HSE06 predicts that tetragonal Rb2MgCrF6 (#123) has a calculated band gap of 2.99 eV. HSE06 gives cubic CsMgNbO4 (#216) a calculated band gap of 5.57 eV. r²SCANh predicts that rhombohedral AlSbTe (#146) has a calculated band gap of 2.32 eV. HSEsol predicts that monoclinic LuScCl3 (#12) has a calculated band gap of 1.25 eV. HSE06 gives hexagonal TmAgTe2 (#186) (remark: 4f levels left out) a calculated band gap of 1.71 eV. DD-r²SCANH with spin-orbit coupling predicts that LiAgTe2F10 (C2) has a calculated band gap of 8.14 eV. HSE06 predicts that monoclinic Na2Ag(CN)3 (#8) has a calculated band gap of 3.84 eV. r2SCAN gives rhombohedral Ti2CO (#166) a calculated band gap of 0.00 eV. HSE06 gives SrBeGe2S6 (I4/mcm) a calculated band gap of 3.17 eV. r²SCAN+rVV10 predicts that monoclinic MnVO3 (#9) has a calculated band gap of 0.00 eV. HSE06 gives monoclinic Be3HCl5 (#9) a calculated band gap of 7.67 eV. r²SCAN+U gives orthorhombic Fe3F8 (#65) a calculated band gap of 0.53 eV.